SevenNet-l3i5 (machine-learned potential) predicts that tetragonal SnPt8 (I4/mmm) has a formation energy of -0.15 eV per atom.
PBEsol gives tetragonal LaCaSe2 (P4/mmm) a density of states within about 0.4 eV of the Fermi level of 0.354 states/eV per atom, a shear modulus (Hill average) of 35.76 GPa, a Young's modulus (Hill average) of 90.68 GPa, an elastic constant C11 of 110.7 GPa, an elastic constant C12 of 69.31 GPa and an elastic constant C13 of 17.69 GPa.
PBEsol gives monoclinic ordered K2Na0.5Li0.5P (C2/m) a calculated band gap of 0.51 eV.
r2SCAN gives monoclinic Mo2Ba4SO7 (C2/m) a volume of 16.8 Å³ per atom.
HISS predicts that a (110) film of SrCaMgP2 (about 8 Å thick (on the ordered crystal's own axes), with Ba for the outermost Ca) has a calculated band gap of 1.36 eV.
r2SCAN gives Fe on the Ge site in A15 Mo3Ge (1 in every 8 substituted) a density of states within about 0.4 eV of the Fermi level of 0.514 states/eV per atom, a spin polarisation near the Fermi level of -7.46 % and a largest spin moment on one atom of 2.921 μB.
PBEsol gives Na on the Al site in CaTi2O4-type magnesium aluminate (x_Na = 12.5%) a net spin moment of the cell of 2 μB and a largest spin moment on one atom of 0.352 μB.
HSE06 predicts that orthorhombic Sn2Co2Cu (Pmma) (remark: doubtful) has a bulk modulus of 112 GPa.
PET-OMAD-S (machine-learned potential) predicts that rhombohedral NbAlC2 (R-3m) has a volume of 10.3 Å³ per atom.
HISS predicts that tetragonal ordered Cd0.125Hg0.75Zn0.125S (P-42m) has a calculated widest gap near the Fermi level of 1.305 eV and a calculated gap between filled and empty levels of 1.305 eV.
HSE06 gives a neutral S vacancy defect (site 1 of 6) in triclinic BaBS3 (P1) (supercell of 30 atoms) a calculated widest gap near the Fermi level of 2.477 eV and a calculated gap between filled and empty levels of 2.477 eV.
HSE06 predicts that monoclinic ordered K0.5Rb2.5AuBr2 (C2/m) has a density of 3.839 g/cm³, a mean distance to the nearest neighbour of 3.445 Å, a lattice constant a of 8.547 Å, a lattice constant b of 14.84 Å, a lattice constant c of 8.546 Å and a β of the conventional cell of 109.7 °.
r2SCAN+rVV10 gives a neutral Se vacancy defect in triclinic MnAc2O2Se2 (P-1) (supercell size: 28 atoms, reference: pure elements) (remark: doubtful: it includes the strain energy of another functional's geometry) a formation energy of 4.74 eV.
PBEsol gives a neutral Sn antisite on the Cu site (next to 2 Cu, 6 Pd and 4 Sn) in cabriite (SnCuPd2) (supercell size: 32 atoms, reference: pure elements) a formation energy of 0.67 eV.
r2SCAN+D3(BJ)-ATM gives vanadium on the Si site in β-cristobalite silica (I-42d) (1 in every 16 substituted) a net spin moment of the cell of 1 μB and a largest spin moment on one atom of 0.805 μB.
optB86b-vdW gives B on the Ge site in clinopyroxene magnesium metagermanate (1 in every 8 substituted) (remark: doubtful: it includes the strain energy of another functional's geometry) a substitution energy of 0.34 eV.
optB88-vdW predicts that a neutral Ag vacancy defect (site 3 of 4) in monoclinic Al7Ag5 (Pm) (24-atom supercell, Al-rich conditions) (remark: doubtful: it includes the strain energy of another functional's geometry) has a formation energy of 0.29 eV.
r2SCAN gives monoclinic Al12Cu4IrAgPt2 (Cm) (remark: doubtful: it includes the strain energy of another functional's geometry) an energy of mixing from PtAgCu2Al6 and PtIrCu2Al6 in the P3m1 structure of -8.609 meV/atom.
r2SCAN+rVV10 gives Ni on the Ir site in tetragonal PtCoIr (I4mm) (1 in every 18 substituted) (remark: doubtful: it includes the strain energy of another functional's geometry) a substitution energy of -0.18 eV.
r2SCAN predicts that S on the Cl site in rhombohedral CuSr2O2Cl (R-3m) (1 in every 4 substituted) has a lattice constant a of 4.005 Å, a lattice constant c of 27.55 Å, a mean distance from the doped site to its 6 nearest neighbours of 3.037 Å and a change in volume per atom of -0.027 %.
PBEsol gives tetragonal ordered In0.8Al0.2P0.2As0.8 (I-4m2) a shear modulus (Hill average) of 29.83 GPa, a Young's modulus (Hill average) of 76.93 GPa, an elastic constant C11 of 107.7 GPa, an elastic constant C12 of 27.82 GPa and an elastic constant C13 of 47.73 GPa.
SevenNet-0 (machine-learned potential) predicts that orthorhombic Ga2InP2Sb (Imm2) has a shear modulus (Hill average) of 19.96 GPa, a Young's modulus (Hill average) of 53.09 GPa, a Poisson's ratio (Hill average) of 0.330, a Vickers hardness (empirical estimate) of 3.014 GPa, a longitudinal speed of sound in a polycrystal of 4.045 km/s and a transverse speed of sound in a polycrystal of 2.038 km/s.
PET-OMAD-S (machine-learned potential) gives Nb6TeS (Pm-3) a volume of 16.9 Å³ per atom.
AM05 gives Si substituting for P in Ag2HPS4 (P1) (1 in 4) (remark: doubtful: it includes the strain energy of another functional's geometry) a substitution energy of -0.54 eV.
r2SCAN predicts that trigonal Ga6Au3Sr2 (P31m) has a lattice constant a of 7.875 Å and a lattice constant c of 4.371 Å.
rVV10 gives a free-standing 2D crystal of monoclinic ordered Hf0.5Zr0.5STe (C2/m) (3 monolayers) a cleavage energy of 0.39 J/m².
LDA predicts that the (100) surface of Y2Sc2Ge2N (I4/mmm) (4.3 Å film) has a work function of 2.96 eV.
r2SCAN gives cubic GaCoTaLi (F-43m) a lattice constant a of 5.871 Å, a density of 10.39 g/cm³, a mean distance to the nearest neighbour of 2.542 Å and a shortest distance between two atoms of 2.542 Å.
SOGGA gives Sr on the K site in rhombohedral TaLa2KO6 (R3) (1 in every 4 substituted) a net spin moment of the cell of 1 μB and a largest spin moment on one atom of 0.358 μB.
PBEsol gives the (10-10) surface of Mg6ZnIn2 (P-62m) (14.0 Å film) a density of states within about 0.2 eV of the Fermi level of 0.452 states/eV per atom.
HISS predicts that tetragonal ordered Sr0.75Ca0.25S(110) (P4/mmm) (film 14.7 angstroms in thickness) has a calculated band gap of 3.95 eV.
r2SCAN gives AgInTe2 (P3m1) a density of states within about 0.2 eV of the Fermi level of 0.120 states/eV per atom.